First-principles data

With r2SCAN+rVV10, we obtain for Hf1 S2 Te2 W1 (space group P-6m2) (same cell size and shape as WReS2Te2) a density of states within about 0.2 eV of the Fermi energy of 0.437 states/eV per atom.
Calculations on C54 TiSi2 (space group Fddd) (+3% biaxial strain in the (010) plane) with optB86b-vdW yield a density of states within about 0.2 eV of the Fermi energy of 0.401 states/eV per atom.
With AM05, we obtain for Nb1 O2 (space group I4_1/amd) a density of states within about 0.2 eV of the Fermi energy of 0.246 states/eV per atom.
With GGA-PBEsol, we obtain for Co1 Ge1 (space group P6_3/mmc) a density of states within about 0.2 eV of the Fermi energy of 0.929 states/eV per atom and a relative total energy (C2/m phase taken as zero) of 524.3 meV per atom.
Calculations on Cd1 S1 Sn1 Te1 (space group Pmn2_1) with DFT-LDA yield a density of states within about 0.2 eV of the Fermi energy of 0.077 states/eV per atom.
Calculations on Ag1 Na1 Sc2 Se2 Te2 (space group P4/mmm) (sheared by +5.4% between the [110] and [001] axes) with PBE+rVV10L yield a density of states within about 0.2 eV of the Fermi energy of 0.265 states/eV per atom, a ΔE vs. the undeformed cell of 4.106 meV per atom and a shear stress of 1.020 GPa.
As measured, CoAl (Pm-3m) has a Young's modulus of 300 GPa. With GGA-PBE, we obtain for B2 CoAl (space group Pm-3m) a density of states within about 0.2 eV of the Fermi energy of 0.425 states/eV per atom, a mean carrier speed at the Fermi energy of 2.817 10⁵ m/s, a VRH shear modulus G of 109.6 GPa, a polycrystalline Young's modulus (Hill) of 273.3 GPa, a single-crystal elastic constant C11 of 279.9 GPa and a single-crystal elastic constant C12 of 129.7 GPa.
Calculations on As1 Bi1 In2 (space group P-4m2) with PBEsol+D3(BJ) yield a density of states within about 0.2 eV of the Fermi energy of 0.437 states/eV per atom and a mean carrier speed at the Fermi energy of 9.487 10⁵ m/s.
Calculations on Bi2 Fe1 O6 Ru1 (space group R3) (-3% (0001) biaxial strain) with GGA-PBE (remark: doubtful) yield a density of states within about 0.2 eV of the Fermi energy of 0.670 states/eV per atom and a spin polarisation in the vicinity of the Fermi level of 37.79 %.
With GGA-PBE, we obtain for Co6TaGeSi (space group P-6) (spins ferromagnetic) a density of states within about 0.2 eV of the Fermi energy of 1.089 states/eV per atom, a spin polarisation in the vicinity of the Fermi level of -29.48 % and a maximum site-projected spin moment of 0.615 Bohr magnetons.
Calculations on rock-salt LaSe with DFT-LDA yield a density of states within about 0.2 eV of the Fermi energy of 0.608 states/eV per atom and a mean carrier speed at the Fermi energy of 6.704 10⁵ m/s.
With DFT-LDA, we obtain for zinc-blende MoN a density of states within about 0.2 eV of the Fermi energy of 0.989 states/eV per atom and a mean carrier speed at the Fermi energy of 4.069 10⁵ m/s.
Experimentally, Ta (Im-3m) has a shear modulus of 68.9 GPa (293 K, isotropic aggregate), a Young's modulus of 186 GPa (bulk), a C11 of 262 GPa (single crystal, 298 K) and a C12 of 154.5 GPa (bcc, 298 K). With r²SCAN, we obtain for Ta (space group Im-3m) a density of states within about 0.2 eV of the Fermi energy of 1.252 states/eV per atom, a mean carrier speed at the Fermi energy of 6.194 10⁵ m/s, a VRH shear modulus G of 66.66 GPa, a polycrystalline Young's modulus (Hill) of 180.3 GPa, a single-crystal elastic constant C11 of 274.2 GPa and a single-crystal elastic constant C12 of 167.9 GPa.
Calculations on Ge2 In2 S1 Te4 (space group Cm) with GGA-PBEsol yield a density of states within about 0.2 eV of the Fermi energy of 0.301 states/eV per atom.
Calculations on Ag1 Co2 Ni1 (space group P4mm) (same cell size and shape as FeCo2Ni) with GGA-PBE yield a density of states within about 0.2 eV of the Fermi energy of 0.915 states/eV per atom, a mean carrier speed at the Fermi energy of 3.187 10⁵ m/s, a spin polarisation in the vicinity of the Fermi level of -65.78 %, a maximum site-projected spin moment of 1.591 Bohr magnetons, a polarization-averaged intraband plasma energy of 6.256 eV and a basal-plane Drude plasma energy ħω_p of 6.587 eV.
Calculations on ScTaInC (space group P63mc) (+0.8% biaxial strain in the (0001) plane) with GGA-PBEsol yield a density of states within about 0.2 eV of the Fermi energy of 0.276 states/eV per atom, a ΔE vs. the undeformed cell of 1.875 meV per atom and an average in-plane stress (tensile positive) of 2.564 GPa.
Calculations on Au1 Ni1 O2 (space group P6_3/mmc) with r²SCAN yield a density of states within about 0.2 eV of the Fermi energy of 0.388 states/eV per atom, a spin polarisation in the vicinity of the Fermi level of 92.25 % and a maximum site-projected spin moment of 1.077 Bohr magnetons.
Calculations on C2 Pb1 Ti4 Zn1 (space group P-6m2) with MS2 yield a density of states within about 0.2 eV of the Fermi energy of 0.412 states/eV per atom.
Calculations on MoSnTe4 (space group P2/m) with optB88-vdW yield a density of states within about 0.2 eV of the Fermi energy of 0.674 states/eV per atom, a VRH shear modulus G of 17.71 GPa, a polycrystalline Young's modulus (Hill) of 45.17 GPa and a ν (Hill average) of 0.275.
Calculations on Al5 Co3 (space group Pm) (+1% (001) biaxial strain) with GGA-PBEsol yield a density of states within about 0.2 eV of the Fermi energy of 0.666 states/eV per atom, a ΔE vs. the undeformed cell of 2.383 meV per atom and an average in-plane stress (tensile positive) of 2.976 GPa.
With RPBE, we obtain for C5 Nb4 V1 (space group R-3m) (+1% (11-20) biaxial strain) a density of states within about 0.2 eV of the Fermi energy of 0.429 states/eV per atom.
Calculations on rutile VO2 (uniaxially strained by +1% along [001]) with DFT-LDA yield a density of states within about 0.2 eV of the Fermi energy of 0.615 states/eV per atom, a spin polarisation in the vicinity of the Fermi level of 49.73 %, a maximum site-projected spin moment of 0.808 Bohr magnetons, a ΔE vs. the undeformed cell of 0.330 meV per atom and a stress along the uniaxial loading direction (positive for tension) of 2.717 GPa.
Calculations on Nb1 Ni1 (space group R-3m) with DFT-LDA yield a density of states within about 0.2 eV of the Fermi energy of 0.973 states/eV per atom and a mean carrier speed at the Fermi energy of 4.521 10⁵ m/s.
Calculations on Ba2SbVO6 (space group Fm-3m) with LAK yield a density of states within about 0.2 eV of the Fermi energy of 0.531 states/eV per atom, a spin polarisation in the vicinity of the Fermi level of 100 % and a maximum site-projected spin moment of 1.874 Bohr magnetons.